Calculated properties

Q: What does DFT (r2SCAN) give for AsPRuSi (space group Pnma)?
A: The bulk modulus is 155 GPa.

Q: What does DFT (r2SCAN) give for AuTaWO6 (space group C2221)?
A: The bulk modulus is 136 GPa.